| Formula | Symmetry | System | Method | Remark | E_f [eV] |
|---|---|---|---|---|---|
| ZnAu11Ba | No. 2 | neutral vacant gold site (Va_Au) (next to 10 Au), vs. pure elements, 26 atoms/cell | HSE06 | doubtful: it includes the strain energy of another functional's geometry | 0.7 |
| CsH4MnO2F4 | No. 15 | neutral vacant fluorine site (Va_F) (site 2 of 2), vs. pure elements, 24 atoms/cell | HSE06 | doubtful: it includes the strain energy of another functional's geometry | 3.0 |
| Nb3Ti4N7 | No. 12 | neutral vacant niobium site (Va_Nb) (site 2 of 2), vs. pure elements, 42 atoms/cell | SevenNet-l3i5 (machine-learned potential) | - | 1.3 |
| Ga3Hf5 | No. 193 | neutral interstitial gallium (Ga_i), 32-atom supercell, Ga-rich conditions | PET-OMat-S (machine-learned potential) | - | 0.1 |